Simulation summary

Crystal & System & Method & Wiberg bond index of the Si–N bond to the leaving group & Intrinsic atomic orbital partial charge on the central silicon atom [e] & IAO charge on the leaving N [e] & Wiberg bond index (WBI) for the new Si-O bond \\
\hline
INT2 of the aqueous F⁻ cleavage of the Si–N bond in the SiF$_{3}$–N(SiH$_{3}$)$_{2}$ silicon nitride model cluster & 2 further explicit waters, etchant at 1 mol/L, associative path; at this point: adduct & ωB97M-V/SMD//B3LYP-D4 & 0.59 & 1.94 & -1.34 & 0.34 \\